Computed values

Crystal  Symmetry  System  Functional  Result
OsAl  Pm-3m  randomly placed Os atoms on Al sites, 6.1 per 100 lattice sites, or 12% of the Al sites  DFT-PBEsol  minimum interatomic distance r_min for Al-Al pairs 2.87 Å; minimum Al–Os nearest-neighbor distance 2.51 Å; minimum interatomic distance r_min for Os-Os pairs 2.47 Å
titanium (Ti)  No. 194  aluminum atoms randomly occupying titanium lattice sites, defect-to-lattice-site ratio 6.2:100  DFT-PBEsol  minimum interatomic distance r_min for Al-Al pairs 2.78 Å; minimum Al–Ti nearest-neighbor distance 2.78 Å; minimum interatomic distance r_min for Ti-Ti pairs 2.76 Å
hafnium nitride (HfN)  No. 225  aluminum atoms randomly occupying hafnium lattice sites, 5.8 defects per 100 lattice sites, i.e. 12% of the Hf sublattice  DFT-PBEsol  minimum interatomic distance r_min for Al-Al pairs 2.99 Å; minimum Al–Hf nearest-neighbor distance 3.07 Å; minimum Al–N nearest-neighbor distance 2.03 Å; minimum interatomic distance r_min for Hf-Hf pairs 3.10 Å; minimum Hf–N nearest-neighbor distance 2.20 Å; minimum interatomic distance r_min for N-N pairs 2.83 Å
AlMo3  No. 223  molybdenum atoms randomly occupying aluminum lattice sites, 12.0 defects per 100 lattice sites, i.e. 48% of the Al sublattice  DFT-PBEsol  minimum interatomic distance r_min for Al-Al pairs 4.24 Å; minimum Al–Mo nearest-neighbor distance 2.73 Å; minimum interatomic distance r_min for Mo-Mo pairs 2.44 Å